With Boltzmann equation in r2SCAN, we obtain for LaInO [#129] (temperature: 300) a mean relative phonon linewidth at 300 K (r2SCAN) of 7.0 % and a r2SCAN BTE coherent share of κ_lat at 300 K of 4.29 %. With Boltzmann equation in r2SCAN, we obtain for FeTaO4 [#13] (temperature: 300) a mean relative phonon linewidth at 300 K (r2SCAN) of 2.1 % and a r2SCAN BTE coherent share of κ_lat at 300 K of 5.63 %. Calculations on Sr3CaO4 [Pm-3m] with Boltzmann equation in r2SCAN yield a mean relative phonon linewidth at 300 K (r2SCAN) of 20.9 %. Calculations on NaInTi(PO4)2(SO4) [Cc] with Boltzmann equation in r2SCAN yield a mean relative phonon linewidth at 300 K (r2SCAN) of 22.3 %. Calculations on NaGd4S5 [#87] (temperature: 300) with Boltzmann equation in r2SCAN yield a mean relative phonon linewidth at 300 K (r2SCAN) of 0.9 % and a r2SCAN BTE coherent share of κ_lat at 300 K of 0.00 %. Calculations on Li3FeF6 [#148] with Boltzmann equation in r2SCAN yield a mean relative phonon linewidth at 300 K (r2SCAN) of 27.4 %. Calculations on Na3LaO3 [#162] (temperature: 300) with Boltzmann equation in r2SCAN yield a mean relative phonon linewidth at 300 K (r2SCAN) of 20.9 %. With Boltzmann equation in r2SCAN, we obtain for NaGaH4 [Cmcm] a mean relative phonon linewidth at 300 K (r2SCAN) of 23.5 %. Calculations on CsAsCl4 [#4] with Boltzmann equation in r2SCAN yield a mean relative phonon linewidth at 300 K (r2SCAN) of 13.0 %. With Boltzmann equation in r2SCAN, we obtain for Ca4ZnO5 [#79] a mean relative phonon linewidth at 300 K (r2SCAN) of 12.5 %. Calculations on Sr2AgCoN2 [#47] with Boltzmann equation in r2SCAN yield a mean relative phonon linewidth at 300 K (r2SCAN) of 2.2 %. Calculations on Mn3FeS6 [#1] (temperature: 300) with Boltzmann equation in r2SCAN yield a mean relative phonon linewidth at 300 K (r2SCAN) of 5.0 % and a r2SCAN BTE coherent share of κ_lat at 300 K of 18.04 %.